At the r2SCAN+rVV10 level, KTlGe [P-6m2] shows a formation energy per atom of -0.1 eV atom⁻¹.

According to DFT (PBEsol), ScGa2 [Cmcm] has a formation energy per atom of -0.5 eV atom⁻¹.

At the SCAN level, Au3Zn [Pm-3m] shows a formation energy per atom of -0.2 eV atom⁻¹.

At the RPA@r2SCAN level, NbV2C2 [R-3m] shows a formation energy per atom of -0.6 eV atom⁻¹.

According to SevenNet-l3i5 (machine-learned potential), Al2SeSTe [Cc] has a formation energy per atom of -0.8 eV atom⁻¹.

According to r2SCAN meta-GGA, B3 TiN has a formation energy per atom of -1.7 eV atom⁻¹. Experiment gives TiN (NaCl type, Fm-3m) a formation enthalpy of -1.74 eV/atom (298 K).

At the DFT (PBEsol) level, Sn3C3Pb2 [R3m] shows a formation energy per atom of 0.8 eV atom⁻¹.

According to r2SCAN meta-GGA, HfRh2Zn [Fm-3m] has a formation energy per atom of -0.9 eV atom⁻¹.

According to DFT (PBEsol), Cs4RbCuO2Te [P4/mmm] has a formation energy per atom of -1.1 eV atom⁻¹.

At the r2SCAN-L level, Mg5PdGa [P4/mmm] shows a formation energy per atom of -0.3 eV atom⁻¹.

At the DFT (PBEsol) level, TaAl [P2_1/m] shows a formation energy per atom of -0.2 eV atom⁻¹. When TaAl (phase not stated) is measured, the formation enthalpy is -19.2 kcal/mol (298 K).

At the DFT-LDA level, LaZnAl3 [I-4m2] shows a formation energy per atom of -0.4 eV atom⁻¹.

At the PBEsol+SOC level, Lu4Ir2AgAuC2 [I4/mmm] shows a formation energy per atom of -0.6 eV atom⁻¹.

According to PET-MAD-S 1.6 (machine-learned potential), Ga3B2As4Sb [R3m] has a formation energy per atom of 0.0 eV atom⁻¹.

According to DFT (PBEsol), CsBe4As3 [P4/mmm] has a formation energy per atom of -0.3 eV atom⁻¹.

According to r2SCAN+D3(BJ)-ATM, K2CaSnS4 [P2/m] has a formation energy per atom of -1.5 eV atom⁻¹.

At the r2SCAN+D3(BJ)-ATM level, RbSnBr3 [R-3c] shows a formation energy per atom of -1.5 eV atom⁻¹.

According to DFT (PBEsol), spinel CdIn2O4 has a formation energy per atom of -1.5 eV atom⁻¹.

At the PET-MAD-S 1.6 (machine-learned potential) level, SrCuGaN [P4/nmm] shows a formation energy per atom of -0.5 eV atom⁻¹.

At the AM05+SOC level, full-Heusler NbRu2Ga shows a formation energy per atom of -0.5 eV atom⁻¹.

At the rev-vdW-DF2 level, BaY [Pmmn] (remark: doubtful: it includes the strain energy of another functional's geometry) shows a formation energy per atom of 0.2 eV atom⁻¹.

At the DFT (PBEsol) level, Ca2PtNi3 [R-3m] shows a formation energy per atom of -0.4 eV atom⁻¹.

At the r2SCAN meta-GGA level, ordered CaSe0.25Te0.75 [Cmmm] shows a formation energy per atom of -2.0 eV atom⁻¹.

At the SevenNet-l3i5 (machine-learned potential) level, La2PtO2 [I4/mmm] shows a formation energy per atom of -2.5 eV atom⁻¹.